crystal; method; remark; result; measured
Ta2Ni(211) [I4/mcm] contact on AlGa3N4(010) [Cm] [wurtzite (11-20)]; r2SCAN+rVV10 with HSE06 band edges; this method failed a lab check: a barrier's change between two metals on one substrate; "Schottky barrier Φ_n 1.21 eV; Schottky barrier Φ_p 2.52 eV"; -
W(100)–ML ZrS2 interface; r2SCAN+rVV10 with HSE06 band edges; "the sheet didn't stay whole; this method failed a lab check: a barrier's change between two contacts, against spectra"; "Schottky barrier Φ_n 0.563 eV; Schottky barrier Φ_p 1.42 eV"; -
interface of Ca0.5Sr0.5TiO3 with CaTiO3 on AgNbO3(001); a dielectric-dependent hybrid with spin–orbit coupling; -; "hole barrier from Ca0.5Sr0.5TiO3 into CaTiO3 0.136 eV; calculated E_g(Ca0.5Sr0.5TiO3) 3.63 eV; calculated E_g(CaTiO3) 3.79 eV"; -
film of Al(111) [Fm-3m] on TbPO4(110) [I41/amd]; r2SCAN+rVV10; -; "shortest distance across the interface 1.95 Å; interfacial dipole energy 0.664 eV"; -
film of ZrRu(100) [Pm-3m] on TbAs(100) [Fm-3m]; r2SCAN+rVV10; -; "work of separation W_sep 2.64 J/m²; shortest distance across the interface 2.47 Å; contact potential V_c 0.0338 eV"; -
Si0.5Ge0.5/Si on Si(001); HSE06 with spin–orbit coupling; -; "electron barrier from Si0.5Ge0.5 into Si -0.180 eV; hole barrier from Si0.5Ge0.5 into Si 0.522 eV; calculated E_g(Si0.5Ge0.5) 0.781 eV; calculated E_g(Si) 1.12 eV"; the interface of Si with Si0.5Ge0.5: conduction band offset = 60 meV (in size, film, 298 K, superlattice layers thicker than critical thickness, approximate, I-V transport), valence band offset = 360 meV (Si0.5Ge0.5's edge is the higher, film, strained, on unstrained Si (y = 0), error 60 meV, in situ x-ray photoemission)
FeRu/a-Al2O3; r2SCAN; a learned potential made the glass; "work function Φ of the detached electrode 4.52 eV; W_sep (unrelaxed) 1.45 J/m²"; -
P42/nmc ZrO2(001) on Pnnm FeAs2(010), fit 2; r2SCAN+rVV10 with HSE06 band edges; -; "hole barrier from ZrO2 into FeAs2 -3.61 eV; electron barrier from FeAs2 into ZrO2 0.760 eV"; -